Calculated properties

## monoclinic Au4MoO4 (P2_1/c)
r2SCAN meta-GGA results
density: 11.95 g/cm³
energy above competing phases: 64 meV/atom
cohesive energy: 4.29 eV/atom
states at Fermi level: 0.22 per eV per atom

## triclinic NbNiO5Y (P-1)
r2SCAN+U results
density: 5.62 g/cm³
energy above competing phases: 71 meV/atom

## monoclinic CaGe2Hf (P2_1/m)
r2SCAN meta-GGA results
density: 7.01 g/cm³
energy above competing phases: 45 meV/atom
cohesive energy: 4.74 eV/atom
states at Fermi level: 0.32 per eV per atom

## orthorhombic PmSn3U (Cmmm)
r2SCAN meta-GGA results
density: 8.97 g/cm³
energy above competing phases: 70 meV/atom
states at Fermi level: 0.47 per eV per atom